[DFT (PBEsol)] WC [P-6m2], WC-type structure, in compression along [10-10], other stresses relaxed: true compressive stress at 12% compression = 88.6 GPa, true compressive stress at 14% compression = 101.6 GPa, true compressive stress at 15.3% compression = 103.9 GPa, true compressive stress at 15.8% compression = 103.7 GPa
[r2SCAN meta-GGA] GaSb [F-43m], compression ∥ [100], all other σij = 0: true compressive stress at 12% compression = 5.69 GPa, true compressive stress at 14% compression = 5.99 GPa, true compressive stress at 16% compression = 6.15 GPa, true compressive stress at 18% compression = 6.19 GPa, true compressive stress at 20% compression = 6.05 GPa
[RPBE] GeTe [R3m], polar rhombohedral structure, in compression along [10-10], other stresses relaxed: true compressive stress at 0.8% compression = 0.47 GPa, true compressive stress at 2% compression = 1.14 GPa, true compressive stress at 4% compression = 2.24 GPa, true compressive stress at 6% compression = 3.15 GPa, true compressive stress at 8% compression = 3.69 GPa, true compressive stress at 8.5% compression = 3.60 GPa
[r2SCAN meta-GGA] TaAl3 [I4/mmm], D0₂₂, [110] uniaxial compression, all other stress components zero (remark: past the first instability in r2SCAN): true compressive stress at 14% compression = 84.2 GPa, true compressive stress at 16% compression = 105.1 GPa, true compressive stress at 18% compression = 129.8 GPa, true compressive stress at 20% compression = 158.2 GPa, true compressive stress at 22% compression = 191.3 GPa, true compressive stress at 24% compression = 228.5 GPa
[DFT (PBEsol)] ZnO [P63mc], wurtzite phase, under uniaxial compressive stress in the [2-1-10] direction (remark: past the first instability in r2SCAN): true compressive stress at 14% compression = 20.6 GPa, true compressive stress at 16% compression = 25.2 GPa, true compressive stress at 18% compression = 30.9 GPa, true compressive stress at 20% compression = 37.7 GPa, true compressive stress at 22% compression = 45.9 GPa, true compressive stress at 24% compression = 55.9 GPa
[RPBE] NbN [Fm-3m], compression ∥ [111], all other σij = 0 (remark: in r2SCAN the structure is unstable, or nearly so, even before it's strained): true compressive stress at 12% compression = 30.5 GPa, true compressive stress at 14% compression = 33.2 GPa, true compressive stress at 16% compression = 35.0 GPa, true compressive stress at 18% compression = 35.7 GPa, true compressive stress at 19% compression = 35.3 GPa, true compressive stress at 20% compression = 34.3 GPa
[RPBE] SiC [F-43m], in compression along [111], other stresses relaxed: true compressive stress at 12% compression = 70.8 GPa, true compressive stress at 14% compression = 82.3 GPa, true compressive stress at 16% compression = 92.5 GPa, true compressive stress at 18% compression = 101.7 GPa, true compressive stress at 20% compression = 109.3 GPa, true compressive stress at 22% compression = 113.9 GPa